Within r2SCAN meta-GGA, LaCl3 (#194) is found to have a total magnetic moment per atom of 0.0 μB per atom. Pt9Ru3Cr4 (#139) was studied in DFT (PBE), where its total magnetic moment per atom equals 0.5 μB per atom. Within HSE06 hybrid DFT, ZnPb2F6 (#139) is found to have a total magnetic moment per atom of 0.0 μB per atom. Within HSE06 hybrid DFT, Mg2AsN3 (#9) is found to have a total magnetic moment per atom of 0.0 μB per atom.